First-principles data

| Compound | Space group | Case | Theory | Remark | Result |
|---|---|---|---|---|---|
| Co2MgAsP | #42 | Fmm2 site ordering | PET-OMat-S (machine-learned potential) | - | G_VRH 43.02 GPa; E_Hill 115.6 GPa; highest Gamma-point phonon wavenumber of the calculated cell 394.9 cm^-1; energy relative to the ordered I4mm structure 1.123 meV atom⁻¹; Voigt-Reuss-Hill Poisson ratio ν_VRH 0.344; longitudinal sound speed in the polycrystalline material 5.570 km s⁻¹ |
| PtPdAgGa | P4mm | - | PET-OMAD-S (machine-learned potential) | - | G_VRH 54.85 GPa; E_Hill 147.8 GPa; C11 242.4 GPa; C12 108.4 GPa; C13 136.3 GPa; C33 204.2 GPa |
| Ru3V2Y | #123 | - | MACE-MPA-0 (machine-learned potential) | - | G_VRH 65.42 GPa; E_Hill 174.1 GPa; C11 290.7 GPa; C12 112.3 GPa; C13 113.5 GPa; C33 284.2 GPa |
| PdRuF6 | P-3 | - | SevenNet-0 (machine-learned potential) | - | G_VRH 15.54 GPa; E_Hill 37.53 GPa; highest Gamma-point phonon wavenumber of the calculated cell 493.4 cm^-1; energy relative to the ordered R-3 structure 72.86 meV atom⁻¹; Voigt-Reuss-Hill Poisson ratio ν_VRH 0.208; longitudinal sound speed in the polycrystalline material 2.967 km s⁻¹ |
| MoZn2 | Cmcm | - | PET-OMat-S (machine-learned potential) | - | G_VRH 59.49 GPa; E_Hill 153.8 GPa; Voigt-Reuss-Hill Poisson ratio ν_VRH 0.293; longitudinal sound speed in the polycrystalline material 4.922 km s⁻¹; aggregate shear-wave velocity VS 2.663 km s⁻¹; Debye temperature ΘD from the average sound velocity 359.1 K |
| InZn2Nb | #123 | - | PET-MAD-S 1.6 (machine-learned potential) | - | G_VRH 57.02 GPa; E_Hill 145.6 GPa; C11 155.3 GPa; C12 89.52 GPa; C13 83.92 GPa; C33 153.7 GPa |
| Sn3InNi3 | #8 | - | MACE-MPA-0 (machine-learned potential) | - | G_VRH 41.58 GPa; E_Hill 108.2 GPa; Voigt-Reuss-Hill Poisson ratio ν_VRH 0.301; longitudinal sound speed in the polycrystalline material 4.177 km s⁻¹; aggregate shear-wave velocity VS 2.228 km s⁻¹; Debye temperature ΘD from the average sound velocity 281.1 K |
| Bi3Al2Ga | #156 | - | r²SCAN | - | G_VRH 24.87 GPa; E_Hill 62.80 GPa; C11 81.39 GPa; C12 27.22 GPa; C13 23.11 GPa; C33 86.88 GPa |
| BaRbAs | #189 | - | GGA-PBEsol | - | G_VRH 7.81 GPa; E_Hill 21.21 GPa; C11 34.90 GPa; C12 26.17 GPa; C13 14.13 GPa |
| GaO | #92 | - | r²SCAN | - | G_VRH 37.60 GPa; E_Hill 100.6 GPa; C11 117.0 GPa; C12 90.91 GPa; C13 81.83 GPa |
| MgYAu2 | Amm2 | - | WC | doubtful: it relaxed to a cell whose proportions differ from the given one's by over 8% | G_VRH 29.60 GPa; E_Hill 80.31 GPa; Voigt-Reuss-Hill Poisson ratio ν_VRH 0.357; longitudinal sound speed in the polycrystalline material 3.633 km s⁻¹; aggregate shear-wave velocity VS 1.715 km s⁻¹; Debye temperature ΘD from the average sound velocity 208.5 K |
| AuPtBa4 | #12 | - | PET-OMat-S (machine-learned potential) | - | G_VRH 7.09 GPa; E_Hill 17.87 GPa; Voigt-Reuss-Hill Poisson ratio ν_VRH 0.260; longitudinal sound speed in the polycrystalline material 2.024 km s⁻¹; aggregate shear-wave velocity VS 1.153 km s⁻¹; Debye temperature ΘD from the average sound velocity 104.4 K |
| NiLa2As | #62 | - | SevenNet-0 (machine-learned potential) | - | G_VRH 17.17 GPa; E_Hill 46.88 GPa; Voigt-Reuss-Hill Poisson ratio ν_VRH 0.365; longitudinal sound speed in the polycrystalline material 3.450 km s⁻¹; aggregate shear-wave velocity VS 1.589 km s⁻¹; Debye temperature ΘD from the average sound velocity 182.0 K |
| InAg2Gd | #221 | - | PET-OMat-S (machine-learned potential) | - | G_VRH 14.84 GPa; E_Hill 41.37 GPa; highest Gamma-point phonon wavenumber of the calculated cell 124.6 cm^-1; energy relative to the ordered Fm-3m structure 124.2 meV atom⁻¹; Voigt-Reuss-Hill Poisson ratio ν_VRH 0.394; longitudinal sound speed in the polycrystalline material 3.084 km s⁻¹ |
| Bi4Au4Ba | #87 | - | GGA-PBEsol | - | G_VRH 8.11 GPa; E_Hill 23.06 GPa; C11 54.16 GPa; C12 38.01 GPa; C13 45.16 GPa; C33 99.80 GPa |
| chalcopyrite InLiTe2 | - | - | r²SCAN | - | G_VRH 11.78 GPa; E_Hill 30.72 GPa; C11 34.66 GPa; C12 19.08 GPa; C13 22.45 GPa |